Simulation summary

r2SCAN+rVV10 shifted to the HSE06 gap run on Cs2Rb5O2Br3 [I4/mmm, no. 139] finished: calculated optical absorption onset relative to E_g = 0.22 eV, lowest photon energy with direct absorption coefficient α_dir ≥ 10 μm⁻¹ = 5.39 eV, 589 nm absorption coefficient due to k-conserving transitions = 0.61 per μm, maximum theoretical PV efficiency for a 0.5-micrometer-thick absorber (direct absorption only) = 15.1 %